Computed values

| formula | space group | case | method | remark | result |
|---|---|---|---|---|---|
| InSiTe3 | P-31m, #162 | -1.6% uniaxial strain along [1-100] | MACE-MPA-0+D3(BJ) (machine-learned potential) | - | softest optical mode frequency at q = 0 (negative if unstable) 33.10 1/cm |
| WMo2STe3Se2 | Cm | +3% biaxial strain in the (001) plane, other dimensions held | r²SCAN+rVV10 | without LO-TO splitting | ω_max(Γ) 362 1/cm |
| NbTiC2 | P4/mmm, #123 | - | r²SCAN | - | density ρ 6.374 g/cm³; average distance from each atom to its closest neighbor 2.203 angstrom; a-axis length 3.121 angstrom; c lattice constant 4.406 angstrom; average Nb-site bond length (6 nearest neighbors) 2.206 angstrom |
| Y3AlSb4 | R3m, #160 | - | GGA-PBEsol | - | heat of formation -0.39 eV/atom |